First-principles data

Crystal  Symmetry  System  Method  Remark  Harmonic wavenumber ν̃ [cm^-1]
3C-SiC  No. 216  phosphorus on the silicon site next to an interstitial hydrogen atom, 3C polytype, charge 0, C3v symmetry, local vibrational mode: the 3rd highest of 4 found about its light atoms, mostly of atoms other than the defect's H and P, 2-fold degenerate, in a phonon gap  PBEsol at r²SCAN's lattice  its lab check passed, but had no case like this; the defect has a further local mode, which wasn't calculated  707